{"compound": "the reaction cyclo[CCCCHCHCH]* → CCHCHCHCC* on Al-terminated Al3Ti(110)", "method": "rev-vdW-DF2", "remark": "this method missed its lab check; the saddle has no imaginary mode on a rigid slab", "forward activation barrier from the adsorbed reactant [eV]": 1.21}
{"compound": "the reaction Al(hfac)(CH3)2* → Al(hfac)(CH3)* + CH3* on Al-terminated θ-CuAl2(001)", "system": "hfac: hexafluoroacetylacetonate", "method": "rev-vdW-DF2", "remark": "this method missed its lab check; the barrier may be too low, as DFT didn't follow the whole path", "forward activation barrier from the adsorbed reactant [eV]": 0.49, "Ea,app (from the gas-phase reactant) [eV]": -2.01}
{"compound": "NHNH* → 2 NH* on Mo(111)", "method": "RPBE//rev-vdW-DF2", "forward activation barrier from the adsorbed reactant [eV]": 0.43, "Ea,app (from the gas-phase reactant) [eV]": -1.79}
{"compound": "H atom transfer from adsorbed CH₃ to the Si-terminated NiSi₂(111) surface, leaving CH₂*", "method": "rev-vdW-DF2", "remark": "this method missed its lab check", "forward activation barrier from the adsorbed reactant [eV]": 1.88}
{"compound": "elementary step CH₃CHCHC(CH₃)O* → CH₃CCHC(CH₃)O* + H* at the Al/Ni-terminated (110) surface of NiAl", "method": "RPBE//rev-vdW-DF2", "remark": "the reactant is unbound in this method, so this means little", "forward activation barrier from the adsorbed reactant [eV]": 0.86}
{"compound": "elementary step CH₃Cl* → CH₃* + Cl* at the Al/Rh-terminated (110) surface of RhAl", "method": "r²SCAN+rVV10//rev-vdW-DF2", "remark": "the same calculation in rev-vdW-DF2 missed its lab check", "forward activation barrier from the adsorbed reactant [eV]": 0.69, "Ea,app (from the gas-phase reactant) [eV]": 0.10}
{"compound": "the reaction SiHOH* → SiOH* + H* on Si-terminated tetragonal WSi2(112)", "method": "RPBE//rev-vdW-DF2", "remark": "the barrier may be too low, as DFT didn't follow the whole path", "forward activation barrier from the adsorbed reactant [eV]": 0.66}
{"compound": "cleavage of a bond to H in BHOCH(CH₂N(CH₃)₂)(CH₃)* forming BOCH(CH₂N(CH₃)₂)(CH₃)* and H* on nickel (111)", "method": "r²SCAN+rVV10//rev-vdW-DF2", "remark": "the same calculation in rev-vdW-DF2 missed its lab check", "forward activation barrier from the adsorbed reactant [eV]": 0.15}
{"compound": "C₂H₄* → CH₂CH* + H* on Ru(0001)", "method": "r²SCAN+rVV10//rev-vdW-DF2", "remark": "the same calculation in rev-vdW-DF2 missed its lab check", "forward activation barrier from the adsorbed reactant [eV]": 0.28, "Ea,app (from the gas-phase reactant) [eV]": -1.44}
{"compound": "reaction Co(CH₂CHCH)* → Co* + CH₂CHCH* on Al/Co-terminated CoAl(110)", "method": "RPBE//rev-vdW-DF2", "remark": "the program warned about an electronic state", "forward activation barrier from the adsorbed reactant [eV]": 0.33}
{"compound": "the reaction Rh(acac)(cod)* → Rh(cod)* + acac* on Rh(111) precovered with 10.2 H per nm²", "system": "1.57 nm² cell, acac: acetylacetonate, cod: 1,5-cyclooctadiene", "method": "rev-vdW-DF2", "remark": "this method missed its lab check on clean surfaces' barriers; DFT didn't follow the whole path", "forward activation barrier from the adsorbed reactant [eV]": 0.37}
{"compound": "SiFI* ⟶ SiF* + I* at the Si-terminated (011) facet of RhSi (MnP structure type, lattice constants b < a < c)", "method": "r²SCAN+rVV10//rev-vdW-DF2", "remark": "the same calculation in rev-vdW-DF2 missed its lab check", "forward activation barrier from the adsorbed reactant [eV]": 0.40}